DFT results

* Cl substituting for Co at the B20 CoSi(001)/Ti-terminated TiN(111) coincidence interface, one impurity atom per 1.15 nm², near-coincidence match of 6:15 surface cells, in-plane rotation 0°, misfit accommodated by straining TiN 1.5% and -2.4%: DFT (r2SCAN) (remark: not checked against measurements; an idealized interface, with no sites tried inside the TiN; the host has moments that may be an artifact; the interface was relaxed in a higher electronic state; the conductor would break within itself first) bulk-to-free-surface segregation energy of a substitutional solute, bulk CoSi to CoSi fracture surface (negative ⇒ segregation favoured) -7.88 eV
* Si substituting for Co at the coincidence interface of B20 CoSi(001) with Ti(0001), a single antisite atom per 1.15 nm², 6:15 in-plane cell ratio, misoriented by 0°, Ti strained 3.4%/-0.5%: DFT (r2SCAN) (remark: not checked against measurements; an idealized interface, with no sites tried inside the Ti; the partner has distorted; a lower, rearranged form isn't counted; may not be fully relaxed; the host has moments that may be an artifact; the interface was relaxed in a higher electronic state; the conductor would break within itself first) surface segregation energy E_seg^surf relative to the antisite in bulk CoSi, antisite on the CoSi fracture surface (negative if bound) -2.49 eV
* Co substituting for Si at the coincidence interface of B20 CoSi(001) with Ta-terminated WC-type TaN(0001), 1 antisite/1.54 nm², 8:21 surface-cell match, twist angle 0°, strain in TaN of -0.5% and -1.5%: DFT (r2SCAN) (remark: not checked against measurements; an idealized interface, with no sites tried inside the TaN; the host has moments that may be an artifact; the interface was relaxed in a higher electronic state; the conductor would break within itself first) surface segregation energy E_seg^surf relative to the antisite in bulk CoSi, antisite on the CoSi fracture surface (negative if bound) -0.49 eV
* C substituting for Si at the B20 CoSi(001)/O-terminated α-quartz SiO2(0001) coincidence interface, one impurity atom per 1.54 nm², near-coincidence match of 8:7 surface cells, in-plane rotation 0°, misfit accommodated by straining SiO2 2.9% and 1.8%: DFT (r2SCAN) (remark: not checked against measurements; an idealized interface, with no sites tried inside the SiO2; the partner has distorted; the host has moments that may be an artifact; the interface was relaxed in a higher electronic state; the conductor would break within itself first; the fracture surfaces are metastable; the bare oxygen-rich face may have a lower form) bulk-to-free-surface segregation energy of a substitutional solute, bulk CoSi to CoSi fracture surface (negative ⇒ segregation favoured) -3.37 eV
* S substituting for Co at the coincidence interface of B20 CoSi(001) with Ru(0001), solute coverage 1 atom per 0.96 nm², 5:15 coincidence cell, 11.6° rotation, Ru strained 2.5% and -1.4%: DFT (r2SCAN) (remark: not checked against measurements; an idealized interface, with no sites tried inside the Ru; the host has moments that may be an artifact; the interface was relaxed in a higher electronic state; the conductor would break within itself first) free-surface segregation energy from a substitutional site in bulk CoSi (negative if bound) (solute on the Ru fracture surface) -6.98 eV